Computed values

Task: estimate the HSE06+D3(BJ) result for a freestanding sheet of Ni<sub>2</sub>NbTe<sub>2</sub>Se in P2<sub>1</sub>/m, no. 11 (2L).
Answer: work function 4.97 eV

Q: What does HLE16 give for a (001) slab of RuAsTe in P2<sub>1</sub>/c, no. 14 (14.7 Å thick)?
A: The work function is 5.60 eV.

Q: What does r2SCAN+SOC give for a (110) slab of intermetallic MgRhPdZn in F-43m, no. 216 (8.6 Å thick)?
A: The work function is 4.36 eV.

Q: What does DFT (PBEsol) give for a (10-10) slab of gold bismuth antimonide (AuBi<sub>2</sub>Sb) in R-3m, no. 166 (11.2 Å thick)?
A: The work function is 4.37 eV.

Q: What does SG4 give for a (100) slab of strontium magnesium platinum germanide (SrMg<sub>2</sub>PtGe) in I4mm, no. 107 (6.6 Å thick)?
A: The work function is 3.22 eV.

Q: What does DFT (r2SCAN) give for a (001) slab of intermetallic Mg<sub>2</sub>LaY<sub>2</sub> in Cmcm, no. 63 (8.2 Å thick)?
A: The work function is 3.39 eV.

Task: estimate the v2-sregTM result for the (110) surface of IrIn2 in Fm-3m (4.5 Å film).
Answer: work function 4.28 eV

Q: What does r2SCAN+SOC give for a (001) slab of scandium titanium niobium germanide (Sc<sub>2</sub>TiNbGe<sub>2</sub>) in P-4m2, no. 115 (14.6 Å thick)?
A: The work function is 2.83 eV.

Task: estimate the DFT (PBEsol) result for a (100) slab of intermetallic Nb<sub>8</sub>V<sub>2</sub>Mo in C2/m, no. 12 (22.6 Å thick).
Answer: work function 4.04 eV

Q: What does DFT (LDA) give for a (11-20) slab of tungsten nitride (WN<sub>2</sub>) in P6<sub>4</sub>22, no. 181 (9.7 Å thick)?
A: The work function is 5.31 eV.

Task: estimate the HSEsol result for a (001) slab of intermetallic WCo<sub>8</sub> in I4/mmm, no. 139 (7.0 Å thick) (remark: doubtful).
Answer: work function 4.23 eV

Task: estimate the DFT (r2SCAN) result for a (101) slab of intermetallic Zr<sub>4</sub>CoAg in P4/mcc, no. 124 (4.1 Å thick).
Answer: work function 3.55 eV

Q: What does DFT (PBEsol) give for a (110) slab of intermetallic Ti<sub>5</sub>Co<sub>4</sub>Al in P4/mmm, no. 123 (4.1 Å thick)?
A: The work function is 4.08 eV.

Q: What does hybrid DFT (HSE06) give for a (110) slab of intermetallic Sc<sub>5</sub>Pd<sub>4</sub>Al in P4/mmm, no. 123 (4.6 Å thick)?
A: The work function is 3.43 eV.

Task: estimate the vdW-DF3-opt1 result for a (100) slab of hafnium palladium silicide (HfPd<sub>2</sub>Si<sub>2</sub>) in I4/mmm, no. 139 (7.8 Å thick).
Answer: work function 4.88 eV

Task: estimate the hybrid DFT (HSE06) result for a (10-10) slab of intermetallic HfCoAl in P-62m, no. 189 (11.8 Å thick).
Answer: work function 4.10 eV

Task: estimate the DFT (r2SCAN) result for a (110) slab of intermetallic Hf<sub>4</sub>RhCu in P4/mmm, no. 123 (9.0 Å thick).
Answer: work function 3.97 eV

Task: estimate the DFT (r2SCAN) result for the (001) surface of V3Zn2N in P4132 (9.7 Å film).
Answer: work function 4.06 eV

Task: estimate the optB86b-vdW result for a (101) slab of YB<sub>2</sub>C<sub>2</sub> in I4/mcm, no. 140 (6.4 Å thick).
Answer: work function 3.31 eV

Q: What does MS-B86bl give for a (001) slab of Sc<sub>3</sub>SeS<sub>2</sub> in Immm, no. 71 (11.1 Å thick)?
A: The work function is 2.64 eV.

Task: estimate the hybrid DFT (HSE06) result for a (10-10) slab of intermetallic RuIr<sub>3</sub> in P6<sub>3</sub>/mmc, no. 194 (9.4 Å thick).
Answer: work function 5.47 eV

Task: estimate the optPBE-vdW result for the (001) surface of Ni4Al in Imma (11.9 Å film).
Answer: work function 4.50 eV

Q: What does DFT (r2SCAN) give for the (100) surface of ScNi2P2 in I4/mmm (3.7 Å film)?
A: The work function is 4.22 eV.

Task: estimate the DFT (r2SCAN) result for a (010) slab of iron cobalt boride (FeCo<sub>2</sub>B) in Pnma, no. 62 (16.3 Å thick).
Answer: work function 4.04 eV

Q: What does optB88-vdW give for a (010) slab of intermetallic Sc<sub>6</sub>Au<sub>5</sub>Ga in Cmmm, no. 65 (21.4 Å thick)?
A: The work function is 3.39 eV.

Q: What does optPBE-vdW give for the (10-11) surface of BaMg2Ag2Ga2 in R-3m (3.9 Å film)?
A: The work function is 3.71 eV.

Q: What does r2SCAN+SOC give for a (0001) slab of palladium gold bismuth antimonide (Pd<sub>3</sub>AuBi<sub>6</sub>Sb<sub>2</sub>) in R-3, no. 148 (11.9 Å thick)?
A: The work function is 4.11 eV.

Q: What does DFT (r2SCAN) give for a (110) slab of intermetallic Sr<sub>2</sub>PdAg in P4/mmm, no. 123 (10.6 Å thick)?
A: The work function is 2.48 eV.

Task: estimate the BEEF-vdW result for the (100) surface of Y4ZnGa3 in Imm2 (4.0 Å film).
Answer: work function 2.99 eV

Task: estimate the DFT (r2SCAN) result for a (100) slab of β-Cu<sub>3</sub>Ti (4.3 Å thick).
Answer: work function 4.24 eV

Task: estimate the hybrid DFT (HSE06) result for a (001) slab of intermetallic NiCu in I4<sub>1</sub>/amd, no. 141 (12.2 Å thick) (remark: doubtful).
Answer: work function 4.16 eV

Task: estimate the DFT (r2SCAN) result for a (010) slab of ordered Hf<sub>0.6</sub>Ti<sub>0.4</sub>C in Immm, no. 71 (6.8 Å thick).
Answer: work function 4.02 eV